r²SCAN+rVV10 run on hydroxylated α-Al2O3(0001), with 15.3 bridging OH per nm², loss peak (mostly the O-H stretch of OH bonded to two Al; the higher in wavenumber of 2 such) in the infrared difference spectrum (after less before, reacting groups only, field normal to the surface, 20 cm-1 line width) of the step O-H* + Hf(OMe)4 → O-Hf(OMe)3* + MeOH, 1.4 nm² cell (remark: such values missed their lab check in r2SCAN+rVV10; the product may have lower forms) finished: harmonic vibrational wavenumber ν̃ = 3864 cm-1
r²SCAN+rVV10 run on α-cristobalite SiO2(101) with 4.9 single silanols per nm², band of the bend of OH bonded to Si (mixed with the Si-O stretch of OH bonded to Si; 2 modes per cell) at the reacting site before the step O-HfCl3* + NH3 → O-HfCl2(NH2)* + HCl (earlier: HfCl4 binds at O-H and loses Cl as HCl), 1.6 nm² cell (remark: such values missed their lab check in r2SCAN+rVV10) finished: intensity-weighted harmonic frequency ΣI_iω_i/ΣI_i = 906 cm-1, harmonic wavenumber with deuterium substituted for hydrogen = 722 cm-1
RPBE at r²SCAN's lattice run on wurtzite AlN [P63mc], Ti on Al's site next to interstitial H, charge 0, Cs symmetry, local vibrational mode: the highest of 3, mainly a stretch of Ti-H finished: ω_harm = 1776 cm-1
DFT-PBEsol run on clean (2 × 1) Si(001) surface, band of the antisymmetric Si-H stretch of SiH3 bonded to Si (one mode per cell) at the reacting site after the step Si2H6(g) → Si2H5* + H* (at the two atoms of one dimer (bare Si and bare C)), slab model with a cell area of 2.4 nm² (remark: the product may have lower forms) finished: harmonic vibrational wavenumber ν̃ = 2139 cm-1